First-principles data

Within r2SCAN + a Boltzmann size-effect model, Li2RhAl (space group F-43m, #216) ((001) single crystal, in-plane transport perpendicular to [110], fully diffuse surface scattering (p = 0)) (remark: not checked against measurements; its bulk resistivity comes from a calculation that missed its lab check) is found to have a resistivity of a 5 nm wide square wire at 295 K of 25.0 μΩ cm, a resistivity of a 10 nm wide square wire at 295 K of 16.2 μΩ cm and a resistivity of a 20 nm wide square wire at 295 K of 11.6 μΩ cm.
Within r2SCAN + spin-orbit coupling + a Boltzmann size-effect model, Hf2PbC (space group P63/mmc, #194) (no grain boundaries, completely diffuse surface scattering, orientation average) (remark: not checked against measurements; its bulk resistivity comes from a calculation that missed its lab check) is found to have a resistivity of a 5 nm wide square wire at 295 K of 107 μΩ cm, a resistivity of a 10 nm wide square wire at 295 K of 74.7 μΩ cm, a resistivity of a 20 nm wide square wire at 295 K of 58.3 μΩ cm and a resistivity of a 50 nm wide square wire at 295 K of 49.0 μΩ cm.
Within RPBE + a Boltzmann size-effect model, CaNi2Si (space group P63/mmc, #194) (no grain boundaries, completely diffuse surface scattering, orientation average) (remark: not checked against measurements; its bulk resistivity comes from a calculation that missed its lab check) is found to have a resistivity of a 5 nm wide square wire at 295 K of 60.1 μΩ cm, a resistivity of a 10 nm wide square wire at 295 K of 39.5 μΩ cm, a resistivity of a 20 nm wide square wire at 295 K of 29.3 μΩ cm and a resistivity of a 50 nm wide square wire at 295 K of 23.4 μΩ cm.
LiAg2Ge (space group Fm-3m, #225) (no grain boundaries, completely diffuse surface scattering, orientation average) was studied in r2SCAN + a Boltzmann size-effect model (remark: not checked against measurements; its bulk resistivity comes from a calculation that missed its lab check; the phonons aren't converged), where its resistivity of a 5 nm wide square wire at 295 K equals 36.0 μΩ cm, its resistivity of a 10 nm wide square wire at 295 K equals 24.4 μΩ cm, its resistivity of a 20 nm wide square wire at 295 K equals 18.6 μΩ cm and its resistivity of a 50 nm wide square wire at 295 K equals 15.3 μΩ cm.
RuSb (space group Pnma, #62) ((001) single crystal, in-plane transport perpendicular to [010], fully diffuse surface scattering (p = 0)) was studied in r2SCAN + a Boltzmann size-effect model (remark: not checked against measurements; its bulk resistivity comes from a calculation that missed its lab check), where its resistivity of a 5 nm wide square wire at 295 K equals 136 μΩ cm, its resistivity of a 10 nm wide square wire at 295 K equals 116 μΩ cm and its resistivity of a 20 nm wide square wire at 295 K equals 106 μΩ cm.
Within r2SCAN + a Boltzmann size-effect model, CaZn2Al2 (space group I4/mmm, #139) ((101)-oriented single crystal, current direction [010], completely diffuse boundary scattering at the surfaces) (remark: not checked against measurements; its bulk resistivity comes from a calculation that missed its lab check) is found to have a resistivity of a 5 nm wide square wire at 295 K of 29.0 μΩ cm, a resistivity of a 10 nm wide square wire at 295 K of 18.4 μΩ cm and a resistivity of a 20 nm wide square wire at 295 K of 12.9 μΩ cm.
Within r2SCAN + a Boltzmann size-effect model, NbS (space group P-6m2, #187) ((10-10) single crystal, in-plane transport perpendicular to [-12-10], fully diffuse surface scattering (p = 0)) (remark: not checked against measurements; its bulk resistivity comes from a calculation that missed its lab check) is found to have a resistivity of a 5 nm wide square wire at 295 K of 22.3 μΩ cm, a resistivity of a 10 nm wide square wire at 295 K of 17.4 μΩ cm and a resistivity of a 20 nm wide square wire at 295 K of 15.1 μΩ cm.
Mg (space group I4/mmm, #139) ((001)-oriented single crystal, current direction [100], completely diffuse boundary scattering at the surfaces) was studied in r2SCAN + a Boltzmann size-effect model (remark: not checked against measurements; in this method it relaxed into a higher symmetry; the lattice has imaginary phonons at 295 K in one or more functionals), where its resistivity of a 5 nm wide square wire at 295 K equals 18.9 μΩ cm, its resistivity of a 10 nm wide square wire at 295 K equals 11.1 μΩ cm and its resistivity of a 20 nm wide square wire at 295 K equals 7.15 μΩ cm.
ZrSi2-type LuGe2 (no grain boundaries, completely diffuse surface scattering, orientation average) was studied in PBEsol + a Boltzmann size-effect model (remark: not checked against measurements; its bulk resistivity comes from a calculation that missed its lab check), where its resistivity of a 5 nm wide square wire at 295 K equals 48.1 μΩ cm, its resistivity of a 10 nm wide square wire at 295 K equals 33.8 μΩ cm, its resistivity of a 20 nm wide square wire at 295 K equals 26.6 μΩ cm and its resistivity of a 50 nm wide square wire at 295 K equals 22.6 μΩ cm.
Heusler ScNi2Ga (no grain boundaries, completely diffuse surface scattering, orientation average) was studied in RPBE + a Boltzmann size-effect model (remark: not checked against measurements; its bulk resistivity comes from a calculation that missed its lab check), where its resistivity of a 5 nm wide square wire at 295 K equals 40.0 μΩ cm, its resistivity of a 10 nm wide square wire at 295 K equals 30.1 μΩ cm, its resistivity of a 20 nm wide square wire at 295 K equals 25.4 μΩ cm and its resistivity of a 50 nm wide square wire at 295 K equals 22.8 μΩ cm.
SrAg5 (space group P6/mmm) ((10-10) top surface, current along [0001], single crystal with fully diffuse surfaces) was studied in r2SCAN + a Boltzmann size-effect model (remark: not checked against measurements; its bulk resistivity comes from a calculation that missed its lab check), where its resistivity of a 5 nm wide square wire at 295 K equals 16.9 μΩ cm, its resistivity of a 10 nm wide square wire at 295 K equals 10.6 μΩ cm and its resistivity of a 20 nm wide square wire at 295 K equals 7.49 μΩ cm.
MgNiGe (space group Pnma, #62) ((101)-oriented single crystal, current direction [010], completely diffuse boundary scattering at the surfaces) was studied in r2SCAN + a Boltzmann size-effect model (remark: not checked against measurements; its bulk resistivity comes from a calculation that missed its lab check), where its resistivity of a 5 nm wide square wire at 295 K equals 30.4 μΩ cm, its resistivity of a 10 nm wide square wire at 295 K equals 21.5 μΩ cm and its resistivity of a 20 nm wide square wire at 295 K equals 16.9 μΩ cm.
Within r2SCAN + a Boltzmann size-effect model, MgAlSi (space group Pnma, #62) ((001)-oriented single crystal, current direction [010], completely diffuse boundary scattering at the surfaces) (remark: not checked against measurements; its bulk resistivity comes from a calculation that missed its lab check) is found to have a resistivity of a 5 nm wide square wire at 295 K of 24.2 μΩ cm, a resistivity of a 10 nm wide square wire at 295 K of 16.4 μΩ cm and a resistivity of a 20 nm wide square wire at 295 K of 12.3 μΩ cm.
6R-CaSi2 (no grain boundaries, completely diffuse surface scattering, orientation average) was studied in RPBE + a Boltzmann size-effect model (remark: not checked against measurements; its bulk resistivity comes from a calculation that missed its lab check), where its resistivity of a 5 nm wide square wire at 295 K equals 137 μΩ cm, its resistivity of a 10 nm wide square wire at 295 K equals 83.2 μΩ cm, its resistivity of a 20 nm wide square wire at 295 K equals 55.7 μΩ cm and its resistivity of a 50 nm wide square wire at 295 K equals 39.3 μΩ cm.
Pd2B (space group Pnnm) ((011) top surface, current along [100], single crystal with fully diffuse surfaces) was studied in r2SCAN + a Boltzmann size-effect model (remark: not checked against measurements; its bulk resistivity comes from a calculation that missed its lab check), where its resistivity of a 5 nm wide square wire at 295 K equals 38.8 μΩ cm, its resistivity of a 10 nm wide square wire at 295 K equals 23.8 μΩ cm and its resistivity of a 20 nm wide square wire at 295 K equals 16.4 μΩ cm.
hcp Ca ((11-20)-oriented single crystal, current direction [0001], completely diffuse boundary scattering at the surfaces) was studied in r2SCAN + a Boltzmann size-effect model (remark: not checked against measurements), where its resistivity of a 5 nm wide square wire at 295 K equals 27.1 μΩ cm, its resistivity of a 10 nm wide square wire at 295 K equals 17.3 μΩ cm and its resistivity of a 20 nm wide square wire at 295 K equals 12.1 μΩ cm.
Within r2SCAN + a Boltzmann size-effect model, Os2Al3 (space group I4/mmm, #139) ((110)-oriented single crystal, current direction [1-10], completely diffuse boundary scattering at the surfaces) (remark: not checked against measurements; its bulk resistivity comes from a calculation that missed its lab check) is found to have a resistivity of a 5 nm wide square wire at 295 K of 32.5 μΩ cm, a resistivity of a 10 nm wide square wire at 295 K of 21.3 μΩ cm and a resistivity of a 20 nm wide square wire at 295 K of 15.4 μΩ cm.
Au2Be (space group I4/mmm, #139) (no grain boundaries, completely diffuse surface scattering, orientation average) was studied in r2SCAN + a Boltzmann size-effect model (remark: not checked against measurements; its bulk resistivity comes from a calculation that missed its lab check), where its resistivity of a 5 nm wide square wire at 295 K equals 25.1 μΩ cm, its resistivity of a 10 nm wide square wire at 295 K equals 16.5 μΩ cm, its resistivity of a 20 nm wide square wire at 295 K equals 12.2 μΩ cm and its resistivity of a 50 nm wide square wire at 295 K equals 9.68 μΩ cm.
fcc Li ((110)-oriented single crystal, current direction [1-10], completely diffuse boundary scattering at the surfaces) was studied in r2SCAN + a Boltzmann size-effect model (remark: not checked against measurements), where its resistivity of a 5 nm wide square wire at 295 K equals 26.5 μΩ cm, its resistivity of a 10 nm wide square wire at 295 K equals 17.8 μΩ cm and its resistivity of a 20 nm wide square wire at 295 K equals 13.3 μΩ cm.
Al4Ca (space group I4/mmm, #139) ((001) single crystal, in-plane transport perpendicular to [100], fully diffuse surface scattering (p = 0)) was studied in r2SCAN + a Boltzmann size-effect model (remark: not checked against measurements; its bulk resistivity comes from a calculation that missed its lab check), where its resistivity of a 5 nm wide square wire at 295 K equals 43.7 μΩ cm, its resistivity of a 10 nm wide square wire at 295 K equals 30.6 μΩ cm and its resistivity of a 20 nm wide square wire at 295 K equals 24.0 μΩ cm.
LuIr3B2 (space group P6/mmm, #191) ((11-20) single crystal, in-plane transport perpendicular to [0001], fully diffuse surface scattering (p = 0)) was studied in RPBE + a Boltzmann size-effect model (remark: not checked against measurements; its bulk resistivity comes from a calculation that missed its lab check; the phonons aren't converged; the lattice has imaginary phonons at 295 K in one or more functionals), where its resistivity of a 5 nm wide square wire at 295 K equals 171 μΩ cm, its resistivity of a 10 nm wide square wire at 295 K equals 143 μΩ cm and its resistivity of a 20 nm wide square wire at 295 K equals 129 μΩ cm.
YRh2Si2 (space group I4/mmm, #139) (no grain boundaries, completely diffuse surface scattering, orientation average) was studied in PBEsol + a Boltzmann size-effect model (remark: not checked against measurements; its bulk resistivity comes from a calculation that missed its lab check), where its resistivity of a 5 nm wide square wire at 295 K equals 53.6 μΩ cm, its resistivity of a 10 nm wide square wire at 295 K equals 36.3 μΩ cm, its resistivity of a 20 nm wide square wire at 295 K equals 27.4 μΩ cm and its resistivity of a 50 nm wide square wire at 295 K equals 22.1 μΩ cm.
Within r2SCAN + a Boltzmann size-effect model, beta-LiAl (space group Fd-3m) ((001) top surface, current along [110], single crystal with fully diffuse surfaces) (remark: not checked against measurements; its bulk resistivity comes from a calculation that missed its lab check) is found to have a resistivity of a 5 nm wide square wire at 295 K of 120 μΩ cm, a resistivity of a 10 nm wide square wire at 295 K of 80.9 μΩ cm and a resistivity of a 20 nm wide square wire at 295 K of 60.0 μΩ cm.
fluorite-type PtGa2 (space group Fm-3m) ((111) top surface, current in that plane and perpendicular to [10-1], single crystal with fully diffuse surfaces) was studied in r2SCAN + a Boltzmann size-effect model (remark: not checked against measurements; its bulk resistivity comes from a calculation that missed its lab check), where its resistivity of a 5 nm wide square wire at 295 K equals 25.8 μΩ cm, its resistivity of a 10 nm wide square wire at 295 K equals 18.0 μΩ cm and its resistivity of a 20 nm wide square wire at 295 K equals 14.2 μΩ cm.
gamma-TiCu (space group P4/nmm, #129) ((001)-oriented single crystal, current direction [100], completely diffuse boundary scattering at the surfaces) was studied in r2SCAN + a Boltzmann size-effect model (remark: not checked against measurements; its bulk resistivity comes from a calculation that missed its lab check), where its resistivity of a 5 nm wide square wire at 295 K equals 34.1 μΩ cm, its resistivity of a 10 nm wide square wire at 295 K equals 24.8 μΩ cm and its resistivity of a 20 nm wide square wire at 295 K equals 20.2 μΩ cm.
Within r2SCAN + a Boltzmann size-effect model, Mg2Ni3Si Laves phase ((10-10) single crystal, in-plane transport perpendicular to [-12-10], fully diffuse surface scattering (p = 0)) (remark: not checked against measurements; its bulk resistivity comes from a calculation that missed its lab check) is found to have a resistivity of a 5 nm wide square wire at 295 K of 21.8 μΩ cm, a resistivity of a 10 nm wide square wire at 295 K of 14.1 μΩ cm and a resistivity of a 20 nm wide square wire at 295 K of 10.3 μΩ cm.
purple plague (AuAl2) (space group Fm-3m, #225) ((111) single crystal, in-plane transport perpendicular to [10-1], fully diffuse surface scattering (p = 0)) was studied in r2SCAN + a Boltzmann size-effect model (remark: not checked against measurements; its bulk resistivity comes from a calculation that missed its lab check), where its resistivity of a 5 nm wide square wire at 295 K equals 26.0 μΩ cm, its resistivity of a 10 nm wide square wire at 295 K equals 15.8 μΩ cm and its resistivity of a 20 nm wide square wire at 295 K equals 10.7 μΩ cm.
Nb3Be2 (space group P4/mbm, #127) ((101)-oriented single crystal, current direction [010], completely diffuse boundary scattering at the surfaces) was studied in r2SCAN + a Boltzmann size-effect model (remark: not checked against measurements; its bulk resistivity comes from a calculation that missed its lab check), where its resistivity of a 5 nm wide square wire at 295 K equals 72.3 μΩ cm, its resistivity of a 10 nm wide square wire at 295 K equals 59.6 μΩ cm and its resistivity of a 20 nm wide square wire at 295 K equals 53.6 μΩ cm.
Ni3Sn (space group Pmmn, #59) ((010) surface on top, current in-plane and orthogonal to [100], single-crystal, purely diffuse surfaces, a the shorter of the a and b axes) was studied in r2SCAN + a Boltzmann size-effect model (remark: not checked against measurements; its bulk resistivity comes from a calculation that missed its lab check), where its resistivity of a 5 nm wide square wire at 295 K equals 28.8 μΩ cm, its resistivity of a 10 nm wide square wire at 295 K equals 17.8 μΩ cm and its resistivity of a 20 nm wide square wire at 295 K equals 12.3 μΩ cm.
Within RPBE + a Boltzmann size-effect model, LiPd2Sn (space group Fm-3m, #225) (no grain boundaries, completely diffuse surface scattering, orientation average) (remark: not checked against measurements; its bulk resistivity comes from a calculation that missed its lab check; the lattice has imaginary phonons at 295 K in one or more functionals) is found to have a resistivity of a 5 nm wide square wire at 295 K of 27.8 μΩ cm, a resistivity of a 10 nm wide square wire at 295 K of 19.1 μΩ cm, a resistivity of a 20 nm wide square wire at 295 K of 14.6 μΩ cm and a resistivity of a 50 nm wide square wire at 295 K of 11.9 μΩ cm.
ScPd (space group Pm-3m) (averaged over orientations, single crystal with fully diffuse surfaces) was studied in r2SCAN + spin-orbit coupling + a Boltzmann size-effect model (remark: not checked against measurements; its bulk resistivity comes from a calculation that missed its lab check), where its resistivity of a 5 nm wide square wire at 295 K equals 26.9 μΩ cm, its resistivity of a 10 nm wide square wire at 295 K equals 18.4 μΩ cm, its resistivity of a 20 nm wide square wire at 295 K equals 14.3 μΩ cm and its resistivity of a 50 nm wide square wire at 295 K equals 11.9 μΩ cm.